PET-OMAD-S (machine-learned potential) gives tetragonal InHCl [I4/mmm, #139] (remark: doubtful: it relaxed to a cell whose proportions differ from the given one's by over 8%) a cell volume per atom of 25 Å³/atom.